the reaction (EtCp)* → cyclo[C(CH2CH3)CCHCHCH]* + H* on Ru(10-15); harmonic transition-state theory on rev-vdW-DF2 (remark: this method missed its lab check on barriers); log10 k_f(200 °C) in s⁻¹ 9.3; log10 k_f(300 °C) in s⁻¹ 10.0; log10 k_f(400 °C) in s⁻¹ 10.4; log10 of the reverse reaction rate per site in s⁻¹ at unit coverages and 300 °C 6.5